According to GGA-PBEsol, FePtPdCu [F222] has a magnetic moment per atom of 0.95 μB/atom.
At the SCAN level, MnW3V8 [P-4m2] shows a magnetic moment per atom of 0.19 μB/atom.
At the HSE06+D3(BJ) level, CuSiO3 [Pmma, #51] (remark: not the ground state) shows a magnetic moment per atom of 0.20 μB/atom.
At the LDA+U level, Sr2FeO2F2 [I4/mmm, #139] shows a magnetic moment per atom of 0.57 μB/atom.